Computed values

A metal with a share of the trapped electrons at interstitial H (charge -1; with two electrons trapped on metals) in a-InGaZnO4 (low density, 5.53 g/cc) was studied in HSE06 on r2SCAN geometries (remark: such values missed their lab check, which had only other elements; a learned potential made the glass; some sites may ionize in a larger cell; some sites aren't minima in HSE06; most sites include a lasting rearrangement of the glass; most sites are probably less stable than at charge +1), where its mean magnitude of the ¹¹⁵In quadrupolar coupling constant C_Q over the 5 sites coordinated by 5 O equals 213 MHz.